Crystal & Symmetry & Theory & Remark & Mixing energy relative to Pt$_{5}$Ga$_{3}$ and Pt$_{5}$In$_{3}$ in the Pbam structure [meV atom⁻¹] \\
\hline
ordered Pt$_{5}$In$_{0.5}$Ga$_{2.5}$ & P2/m, No. 10 & LDA & doubtful: it includes the strain energy of another functional's geometry & 18.57 \\